Computed values

Q: What does r2SCAN give for tetragonal Hf2Rh2SnTe in P-4m2?
A: The formation energy is -0.95 eV per atom.

Task: estimate the r2SCAN+rVV10 result for cubic Zn15SnTe16 in I-43m.
Answer: magnetic moment per atom 0.00 μB per atom

Q: What does r2SCAN+rVV10 give for the (10-12) surface plane of hexagonal rhodium monoboride in P6_3/mmc?
A: The vacuum work function is 5.07 eV.

Task: estimate the r2SCAN+rVV10 result for cadmium telluride.
Answer: ρ 5.75 g/cm3 and cohesive energy 2.43 eV per atom
When CdTe (F-43m) is measured, the density is 5.85 g/cm³ (polycrystal, hot-pressed) and the cohesive energy is 2.06 eV per atom (heats of formation).